DFT results

crystal, system, theory, remark, result
"amorphous multicomponent oxide with In, Ga and Zn cations in a mole ratio of 1:1:2", "Zn atom (bonded to 4 O at 1.89 to 2.05 Å), melt-quench model no. 6, without defects", HSE06 on r2SCAN geometries, such values missed their lab check; a learned potential made the glass, ⁶⁷Zn quadrupolar coupling constant C_Q -18.0 MHz
"amorphous multicomponent oxide with In, Ga and Zn cations in a mole ratio of 2:2:1", "Zn atom (bonded to 4 O at 1.93 to 2.11 Å), melt-quench model no. 6, without defects", r2SCAN with semicore states, such values missed their lab check; a learned potential made the glass, ⁶⁷Zn quadrupolar coupling constant C_Q 26.4 MHz
In-Zn-O in the amorphous phase (In:Zn at. ratio 1:1), "Zn atom (bonded to 5 O; 3.86 Å from the defect) at interstitial H (charge -1; as H on metal; nearest metals Zn at 1.7 Å, Zn at 1.8 Å, In at 2.2 Å, Zn at 3.3 Å and Zn at 3.3 Å)", LAK on r2SCAN geometries, such values missed their lab check; a learned potential made the glass; usually not the lowest form at this charge; includes a lasting rearrangement of the glass, ⁶⁷Zn quadrupolar coupling constant C_Q -18.3 MHz
amorphous InGaZnO4 generated with a cooling rate of 3 K/ps, "Zn atom (neighbours O at 2.01, 2.02, 2.36 and 2.50 Å; H at 1.53 Å; nearest metal Ga at 2.80 Å; 1.53 Å from the defect) at an O vacancy holding two H (charge 0; as two H on metals; the missing O was bonded to 2 In and 1 Ga; nearest metals Ga at 1.9 Å, In at 2.0 Å, In at 2.5 Å, Zn at 3.1 Å and Ga at 3.4 Å)", r²SCAN, such values missed their lab check; a learned potential made the glass, ⁶⁷Zn quadrupolar coupling constant C_Q -40.4 MHz; η (EFG) 0.50
amorphous In-Ga-Zn oxide (In:Ga:Zn = 2:1:3), "Zn atom (bonded to 4 O; 3.52 Å from the defect) at an O vacancy holding one H (charge +1; as H on metal; the missing O was bonded to 2 In and 1 Zn; nearest metals Zn at 1.8 Å, In at 2.0 Å, In at 2.3 Å, In at 3.3 Å and Zn at 3.5 Å)", HSE06 on r2SCAN geometries, such values missed their lab check; a learned potential made the glass, ⁶⁷Zn quadrupolar coupling constant C_Q 23.9 MHz
amorphous In-Ga-Zn oxide (In:Ga:Zn = 2:1:1), "Zn atom (bonded to 5 O; 3.20 Å from the defect) at interstitial H (charge -1; as H on metal; nearest metals Zn at 1.7 Å, Zn at 1.7 Å, In at 2.5 Å, Ga at 3.0 Å and Zn at 3.2 Å)", HSE06 on r2SCAN geometries, such values missed their lab check; a learned potential made the glass; usually not the lowest form at this charge, ⁶⁷Zn quadrupolar coupling constant C_Q -24.4 MHz
"amorphous multicomponent oxide with In, Ga and Zn cations in a mole ratio of 1:3:6", "Zn atom (bonded to 3 O; 2.52 Å from the defect) at interstitial H (charge -1; as a hydroxyl; nearest metals Zn at 2.4 Å, Zn at 2.5 Å, Ga at 2.8 Å, Ga at 2.9 Å and Zn at 2.9 Å)", r²SCAN, "such values missed their lab check; a learned potential made the glass; it may ionize in a larger cell; metals trap two of the electrons, and in HSE06 such forms are almost never as stable as charge +1", ⁶⁷Zn quadrupolar coupling constant C_Q -21.0 MHz; η (EFG) 0.31
"amorphous multicomponent oxide with In, Ga and Zn cations in a mole ratio of 1:3:2", "Zn atom (bonded to 4 O; 3.03 Å from the defect) at interstitial H (charge +1; as a hydroxyl; nearest metals Zn at 2.5 Å, In at 2.7 Å, Zn at 2.8 Å, Ga at 3.0 Å and Zn at 3.0 Å)", HSE06 on r2SCAN geometries, such values missed their lab check; a learned potential made the glass, ⁶⁷Zn quadrupolar coupling constant C_Q 19.5 MHz
"amorphous multicomponent oxide with In, Ga and Zn cations in a mole ratio of 1:2:1", "Zn atom (neighbours O at 1.88, 1.99, 2.05 and 2.10 Å; nearest metal Ga at 2.92 Å; 3.76 Å from the defect) at interstitial H (charge +1; as a hydroxyl; nearest metals Ga at 2.4 Å, Ga at 2.4 Å, Ga at 2.7 Å, Ga at 2.8 Å and Ga at 3.2 Å)", HSE06 on r2SCAN geometries, such values missed their lab check; a learned potential made the glass; includes a lasting rearrangement of the glass, ⁶⁷Zn quadrupolar coupling constant C_Q -23.5 MHz; η (EFG) 0.78
"amorphous multicomponent oxide with In, Ga and Zn cations in a mole ratio of 3:1:1", "Zn atom (bonded to 5 O; 3.90 Å from the defect) at an O vacancy holding one H (charge -1; as H on metal; the missing O was bonded to 2 In and 1 Zn; nearest metals In at 1.6 Å, In at 2.1 Å, In at 2.2 Å, Zn at 2.6 Å and Zn at 3.1 Å)", r²SCAN, "such values missed their lab check; a learned potential made the glass; it may ionize in a larger cell; metals trap two of the electrons, and in HSE06 such forms are almost never as stable as charge +1", ⁶⁷Zn quadrupolar coupling constant C_Q 24.3 MHz; η (EFG) 0.08
"amorphous multicomponent oxide with In, Ga and Zn cations in a mole ratio of 4:2:3", "Zn atom (bonded to 4 O; 3.19 Å from the defect) at interstitial H (charge -1; as a hydroxyl; nearest metals Zn at 2.5 Å, In at 2.7 Å, In at 2.7 Å, In at 2.9 Å and Ga at 3.1 Å)", r²SCAN, "such values missed their lab check; a learned potential made the glass; it may ionize in a larger cell; metals trap two of the electrons, and in HSE06 such forms are almost never as stable as charge +1", ⁶⁷Zn quadrupolar coupling constant C_Q -17.9 MHz; η (EFG) 0.33
Ga-Zn-O in the amorphous phase (Ga:Zn at. ratio 1:5), "Zn atom (bonded to 4 O; 3.87 Å from the defect) at interstitial H (charge -1; as a hydroxyl; nearest metals Zn at 2.4 Å, Zn at 2.4 Å, Zn at 2.4 Å, Ga at 2.9 Å and Zn at 2.9 Å)", LAK on r2SCAN geometries, "such values missed their lab check; a learned potential made the glass; metals trap two of the electrons, and in HSE06 such forms are almost never as stable as charge +1", ⁶⁷Zn quadrupolar coupling constant C_Q 40.0 MHz